DFT results

Formula; Case; Theory; Remark; Result
SiMe3(OMe) adsorbed on W(110), with half a layer of O in threefold hollows (2×1); coverage 0.88 per nm², intact; r2SCAN+rVV10; at best metastable, as a reacted form is lower in r2SCAN+rVV10; "net Bader charge of the adsorbate 0.03 e; work function change upon adsorption -1.13 eV"
Hf(NEtMe)4 adsorbed on amorphous SiO2 with 2.1 OSiMe3 and 2.1 OH per nm²; coverage 0.69 per nm², intact; r2SCAN+rVV10; "one small patch, and a learned potential made the glass; the surface is metastable, as it has a lower form"; "net Bader charge of the adsorbate 0.02 e; shift in the local vacuum level above the surface upon adsorption 0.17 eV"
SiH2Cl adsorbed on Rh(111); -; rev-vdW-DF2; some starts fell apart, so it may be short-lived; "net Bader charge of the adsorbate 0.31 e; ΔΦ upon adsorption (1 adsorbate per 1.01 nm²) -0.16 eV; maximum harmonic vibrational wavenumber of the adsorbate 2122 1/cm"
N2H4 adsorbed on freestanding monolayer h-BN; coverage 0.74 per nm², intact; r2SCAN+rVV10; -; "net Bader charge of the adsorbate 0.00 e; shift in the local vacuum level above the surface upon adsorption -0.05 eV"
AlMe2Cl adsorbed on Si(111), with one H on each top Si atom; coverage 0.87 per nm², intact; r2SCAN+rVV10; -; "net Bader charge of the adsorbate 0.00 e; shift in the local vacuum level above the surface upon adsorption 0.38 eV"
CH2C(C)CC adsorbed on Ru(0001); -; rev-vdW-DF2; -; "net Bader charge of the adsorbate -1.14 e; ΔΦ upon adsorption (1 adsorbate per 1.02 nm²) -0.34 eV; maximum harmonic vibrational wavenumber of the adsorbate 3132 1/cm"
HF adsorbed on Mo(321) precovered with 7.2 F per nm²; 1.11 nm² cell; rev-vdW-DF2; an adsorbed state may be short-lived; "net Bader charge of the adsorbate -0.02 e; adsorption-induced work function change -0.18 eV; maximum harmonic vibrational wavenumber of the adsorbate 3308 1/cm"
NF3(ads) on TiN(111) with oxygen termination (1 ML, next nitrogen sites) and an H:O ratio of 1:3 in the terminating layer, H being bound to O; coverage 1.08 per nm², intact; r2SCAN+rVV10; "an idealized termination; at best metastable, as a reacted form is lower in r2SCAN+rVV10"; "net Bader charge of the adsorbate -0.01 e; work function change upon adsorption 0.12 eV"
pyridine adsorbed on diamond(100)-(2×1), with one H on each dimer atom; coverage 0.99 per nm², intact; r2SCAN+rVV10; -; "net Bader charge of the adsorbate 0.00 e; shift in the local vacuum level above the surface upon adsorption -0.05 eV"
Mo((CH3)3CN)2(N(CH3)2)(NH3) adsorbed on Mo/N-terminated β-Mo2N(001); -; rev-vdW-DF2; "the program warned about an electronic state; some starts fell apart, so it may be short-lived"; "net Bader charge of the adsorbate -0.95 e; ΔΦ upon adsorption (1 adsorbate per 1.62 nm²) -1.09 eV; maximum harmonic vibrational wavenumber of the adsorbate 3349 1/cm"
Co(acac)2 adsorbed on Al/Co-terminated CoAl(110) precovered with 4.4 C2H5 per nm²; 1.6 nm² cell, acac: acetylacetonate; rev-vdW-DF2; -; "net Bader charge of the adsorbate -0.12 e; adsorption-induced work function change 0.23 eV; maximum harmonic vibrational wavenumber of the adsorbate 3135 1/cm"
acetylacetone (enol) adsorbed on hydroxylated bixbyite In2O3(111), with 3.4 bridging OH per nm²; coverage 0.56 per nm², intact; r2SCAN+rVV10; "at best metastable, as a reacted form is lower in r2SCAN+rVV10; a bond of the surface opens"; "net Bader charge of the adsorbate -0.11 e; shift in the local vacuum level above the surface upon adsorption -0.19 eV"